Computed values

Within GFN1-xTB (tight binding), CdAg<sub>2</sub>Br<sub>2</sub>I<sub>2</sub> [P1, no. 1] is found to have a bulk modulus of 12 GPa. ordered GaCl<sub>0.5</sub>Br<sub>2.5</sub> [Pm, no. 6] was studied in PET-OMat-S+D3(BJ) (machine-learned potential), where its bulk modulus equals 7 GPa.